## OH-terminated α-Al$_{2}$O$_{3}$(0001) with 15.3 bridging OH nm⁻², band of the O-Si stretch of SiH2 bonded to Cl and O (one mode per cell) at the reacting site after the step O-H* + SiH2Cl2 → O-SiH2Cl* + HCl, slab model with a cell area of 1.4 nm²
rev-vdW-DF2 results
remark: not checked against measurements; the product may have lower forms
surface-normal component of the infrared intensity per cell: 86 km/mol

## reaction Ru(EtCp)* + O* → Ru* + cyclo[C(CH2CH3)(O)CHCHCHCH]* on Ru(10-15)
RPBE//rev-vdW-DF2 results
remark: the saddle is only one stage's, and another may be higher; the barrier may be far too high, as the path may not begin at the reactant's lowest pose; DFT didn't follow the whole path
energy barrier measured from the isolated adsorbed reactants: 2.44 eV

## rutile titanium dioxide (P4$_{2}$/mnm), O-site vacancy (V$_{O}$), charge +1, spin 1/2, about Cs symmetry, nucleus: O with 3 Ti at 1.87 to 1.99 Å, 1.99 Å from the atom with the most spin
r2SCAN on HSE06 geometries results
remark: the defect's images may have set the spin's place; its structure isn't quite that of the measured centre
site spin magnetisation (Voronoi-cell integration): 0.013 electrons

## atomic Cl adsorbed on Mo/N-terminated β-Mo2N(001)
RPBE//rev-vdW-DF2 results
remark: the same calculation in rev-vdW-DF2 missed its lab check
chemisorption or physisorption energy (negative if bound): -3.66 eV
formation energy referenced to gas-phase HCl and H$_{2}$: -1.46 eV

## (101) face of alpha-cristobalite SiO$_{2}$ carrying 4.9 hydroxyls per square nanometre as single silanols, N atom (in C16H41HfN4; bonded to 2 C and Hf; N-C 1.45 to 1.46 Å, N-Hf 2.03 Å; one of 2 alike) of reacted Hf(NEt2)4 (turned into C16H41HfN4 (with H from the slab, on O)), areal coverage of 0.61 per square nanometer
HSE06 ΔSCF on r2SCAN+rVV10 geometries results
remark: its lab check passed, but had no case like this; other products may be lower
BE(N 1s) relative to E$_{vac}$ of the surface prior to adsorption (single-line experimental calibration): 402.42 eV

## unimolecular decomposition AlCl2(NH2)⁻ → NH2 + AlCl2⁻ in vacuum
ωB97M-V//ωB97X-D3(BJ) results
remark: not checked against measurements
E$_{diss}$ at 0 K: 2.71 eV

## gas-phase dissociative ionization e⁻ + GaMe2I → GaMe2⁺ + I + 2 e⁻
ωB97M-V//ωB97X-D3(BJ) results
remark: not checked against measurements
thermochemical threshold at 0 K: 9.24 eV

## t-Hf$_{0.5}$Zr$_{0.5}$O$_{2}$:Nd (P42/nmc) with 12.5% Nd on the cation sublattice and 3.12% charge-compensating V_O on the O sublattice, fully relaxed, single Hf$_{14}$Zr$_{14}$Nd$_{4}$O$_{62}$ SQS
LDA results
remark: not checked against measurements
mean high-frequency relative permittivity: 5.29

## amorphous Si$_{2}$N$_{2}$O surface with 1.7 NH$_{2}$/nm², 3.4 OH/nm² and 3.4 NH/nm², etch step (*NH)2(*O)Si(OH) + HF(g) + HF(g) → (*NH)2(*O)SiF + HF(g) + H2O(g) (HF replacing OH, with a second HF as the proton's relay), cleavage of the 1.62 Å bond of the Si initially coordinated by O at 1.62 and 1.66 Å and N at 1.70 and 1.73 Å, cell area 1.18 nm²
r2SCAN+rVV10 results
remark: its edge-sharing tetrahedra may be unusually reactive; one patch of a glass that a learned potential made; one site of one small amorphous model; the surface is metastable, as it has a lower form
highest occupied energy level of the slab relative to vacuum after the reaction step and removal of any gaseous product: -5.53 eV
vacuum-aligned lowest unoccupied level of the product slab, free of gaseous products: -1.09 eV
change in outward dipole moment per cell after the reaction step and removal of any gaseous product, relative to the surface before the step: 0.04 e Å

## anatase TiO2 with 1 In for Ti and 1 V for Ti in 8 formula units, lowest arrangement found, stress-free, space group Cmm2, the ideal anatase cell's axes a ≤ b
PBEsol results
remark: not checked against measurements; includes local shifts around the defects
average polar displacement of Ti along a: 0.000 Å
mean polar off-centring of titanium along the b axis: 0.000 Å
average polar shift of Ti in the c direction: 0.003 Å

## hexagonal lanthanum oxide (P$\bar{3}$m1), Re-for-La substitution (Re$_{La}$), at the chemical-potential limit giving the lowest formation energy, Δμ(Re) = 0 eV, Δμ(La) = -4.58 eV (elemental references)
r2SCAN with HSE06 band edges results
remark: not checked against measurements
ΔE$_{f}$(q = -2) with the Fermi energy at the VBM: 11.04 eV
ΔE$_{f}$(q = -3) with the Fermi energy at the VBM: 15.87 eV
defect formation energy at mid-gap: 2.26 eV

## amorphous 10:1:1 indium-gallium-zinc oxide, In atom (with a share of the trapped electrons; neighbours O at 2.12, 2.16, 2.16 and 2.16 Å; nearest metal Ga at 2.81 Å; 5.45 Å from the defect) at interstitial H (charge -1; as a hydroxyl; nearest metals In at 2.6 Å, Ga at 2.7 Å, In at 2.7 Å, In at 2.7 Å and In at 2.8 Å)
r2SCAN ΔSCF results
remark: not checked against measurements; a learned potential made the glass; it may ionize in a larger cell; metals trap two of the electrons, and in HSE06 such forms are almost never as stable as charge +1; without the cell's charged background, about 0.2 eV higher per unit of positive charge
core-electron binding energy shift ΔCEBE of In 3d from the In mean in the defect-free film: -0.25 eV

## aqueous conversion of [Ni(OH)3(H2O)3] (octahedral, doublet) to [Ni(OH)3(H2O)2] (square pyramidal, doublet), water gained or lost referenced to the liquid
PBE0-D3(BJ)/SMD//B3LYP-D4 with no outer waters results
remark: not checked against measurements
ΔG°(25 °C): -2.0 kJ/mol

## gas-phase ion-pair formation e⁻ + RuCpMe(CO) → RuCpMe⁻ + CO⁺ + e⁻
r2SCAN-D4//ωB97X-D3(BJ) results
remark: not checked against measurements; a ground state's spin is unsure
thermochemical threshold at 0 K: 15.74 eV

## monoclinic zirconia, Ru-for-Zr substitution (Ru$_{Zr}$), net magnetization 3 μB (q = +1), 2 μB (q = 0)
HSE06 results
remark: such values missed their lab check
PL FWHM (0 K, electron capture, initial charge +1): 0.52 eV

## interstitial O$_{2}$ in amorphous InGaZnO_x (In:Ga:Zn = 2:3:1), mean of void-adjacent sites
HISS results
remark: a learned potential made the glass; not checked against measurements, and a related check on crystals missed
(-2/0) defect level below the bottom of the conduction band: 1.12 eV
(-1/0) defect level below the bottom of the conduction band: 1.12 eV
(-2/-1) defect level below the bottom of the conduction band: 1.11 eV

## the gas-phase dissociation WMe4⁻ → WMe3⁻ + CH3
ωB97M-V//ωB97X-D3(BJ) results
remark: not checked against measurements; spin-contaminated
E$_{diss}$ at 0 K: 2.90 eV

## bilayer of α-In2Se3-type Ga2S3 (fourfold side down) in AbBcA CaAbC stacking, stacking sequence read from the bottom up, capital letters denote anions
optB86b-vdW results
remark: not checked against measurements
computed band gap E$_{g}$: 0.35 eV

## initially bare cubic TaN(100), after adsorbing 5.2 Cl per nm², reaction Cl(g) → Cl(surface), 0.77 nm² cell
RPBE//r2SCAN+rVV10 results
remark: not checked against measurements; r2SCAN+rVV10's magnetism here may be an artefact; the starting surface has a lower form
average reaction energy from zero to this coverage: -3.61 eV

## tmeda adsorbed on Si-terminated CoSi2(111), tmeda: tetramethylethylenediamine
optB88-vdW//rev-vdW-DF2 results
remark: the same calculation in rev-vdW-DF2 missed its lab check
chemisorption or physisorption energy (negative if bound): -1.70 eV
formation energy w.r.t. CH$_{4}$(g) + NH$_{3}$(g) + H$_{2}$(g): 4.01 eV

## CH3CCHN(CH3)CH3 adsorbed on Al/Ni-terminated NiAl(110)
rev-vdW-DF2 results
net Bader charge of the adsorbate: -1.02 e
adsorption-induced work function shift Δφ for a surface area of 0.94 nm² per adsorbate: -1.19 eV
ω$_{max}$ of the adsorbate (harmonic): 3025 cm-1

## the gas-phase protolysis ZnCl2 + HN(CH3)2 → Zn(N(CH3)2)Cl + HCl
PW6B95-D3(BJ)//ωB97X-D3(BJ) results
enthalpy change from reactants to products at 298 K: 116.3 kJ/mol

## an isolated pair of neutral Fe and Ag atoms, lowest electronic state found, head-on collision, by centre-of-mass energy
scalar-relativistic CCSD(T) results
remark: not checked against measurements; less sure, as one determinant describes the pair poorly
internuclear separation at closest approach for E = 1 eV: 1.972 Å
internuclear separation at closest approach for E = 3 eV: 1.813 Å
internuclear separation at closest approach for E = 30 eV: 1.339 Å

## slab model of the monoclinic HfO$_{2}$ ($\bar{1}$11) surface (P21/c, free-standing, 6 cation layers), clean film with 1 Ca on the Hf sublattice and 1 O vacancy per cell (A = 44 Å²), Ca in the center layers
PBEsol on r2SCAN+rVV10 geometries results
remark: not checked against measurements
solution energy (taking up rock-salt CaO and giving off monoclinic HfO2): 1.525 eV per Ca
unsigned change in vacuum-level step relative to the undoped film: 0.13 eV

## the gas-phase dissociation GeH3(NCO) → GeH3 + NCO
CCSD(T)//ωB97X-D3(BJ) results
remark: not checked against measurements
dissociation energy at 0 K: 4.21 eV

## solid Si3O2Cl8 (SMILES Cl[Si](Cl)(Cl)O[Si](Cl)(Cl)O[Si](Cl)(Cl)Cl), crystal of discrete molecules packed in Pnma, primitive cell of 4 f.u.
PBE0-D4//rev-vdW-DF2 results
remark: the same calculation in rev-vdW-DF2 missed its lab check on differences between like compounds; melting and decomposition are ignored; a very soft mode may overstate the entropy and pressure
log10 vapour pressure (Pa) at 0 °C: -2.2
log10 vapour pressure (Pa) at 25 °C: -0.7
log10 vapour pressure (Pa) at 50 °C: 0.7
log10 vapour pressure (Pa) at 100 °C: 2.8
solid–vapour equilibrium temperature at 1 Torr: 356 K

## Pd$_{5}$SnP (P4/mmm), r2SCAN-relaxed structure
PBEsol results
ρλ along the a axis at constant λ: 15.3 ×10⁻¹⁶ Ω m²
ρ₀λ product along c (constant mean free path approximation): 14.0 ×10⁻¹⁶ Ω m²
resistivity-mean free path product ρλ in the constant-λ approximation (from the orientationally averaged conductivity): 14.9 ×10⁻¹⁶ Ω m²

## indium gallium zinc oxide (ZnInGaO$_{4}$) (R3m), Zn vacancy, ordered host, defect charge -2, carrier scattering of phonons omitted, direction-averaged
r2SCAN + T-matrix and Boltzmann transport results
remark: this method missed its lab check on dopants that give free carriers; the defect's scattering is probably a little low; the real, disordered material conducts heat much less well; a lower structure may have been missed; this charge state may not be the stable one
concentration of defects at which the phonon thermal conductivity at 300 K falls by 10%: 2.6e+19 cm⁻³
concentration of defects at which the phonon thermal conductivity at 300 K falls by 50%: 4.7e+20 cm⁻³

## 4H-silicon carbide, H–Al defect pair (H$_{i}$–Al$_{Si}$), 4H polytype, charge 0, Cs symmetry, local vibrational mode: the 2nd highest of 4, a bend or wag of H across its bond to C
r²SCAN results
H→D isotope shift of the defect's harmonic vibrational frequency: -317.9 cm-1
harmonic isotopic frequency ratio ω_H/ω$_{D}$ (D substituted for the H atom of the defect): 1.317
¹²C→¹³C isotope shift of the harmonic frequency for one C atom 1.10 Å from the defect's H: -4.3 cm-1

## gas-phase reaction cyclo[CH2CH2CH2CH2CH2CH2CH2CH2] → cyclo[CH2CH2CH2CH2CH2CH2CH2CH] + H
PBE0-D3(BJ) results
molar enthalpy of reaction at 298 K: 375.0 kJ/mol
reaction entropy at 298 K and 1 bar: 130 J/(mol K)

## wurtzite GaN with 8.33% La on the cation sublattice, (0001) film, ε$_{xx}$ = ε$_{yy}$ = +2%, single SQS cell (Ga$_{44}$La$_{4}$N$_{48}$)
PBEsol results
remark: not checked against measurements
static dielectric constant perpendicular to c at fixed strain: 12.48
static dielectric tensor component ε$_{33}$ at fixed strain: 13.58

## interstitial H in amorphous In-Ga-Zn oxide (In:Ga:Zn = 2:2:1), charge +1, as a hydroxyl whose O is bonded to Ga at 1.97 Å, Ga at 1.99 Å, Zn at 2.37 Å, with the next O 1.69 Å from H
r²SCAN results
remark: a learned potential made the glass; this method's wavenumbers just missed their lab check
harmonic O–H stretch wavenumber: 3200 cm-1
d_O-H: 0.990 Å
Q$_{B}$(H): 0.61 e